DFT results

crystal, space group, system, functional, electronic density of states near the Fermi level (within about 0.2 eV) [states/eV per atom]
Al2 In2 N3 Sb1, "P3m1, #156", at 2 GPa, r2SCAN+D4, 0.127